At the DFT-PBEsol level, ScMn6Ge6 [P6/mmm] shows a magnetic moment of 0.89 μB per atom.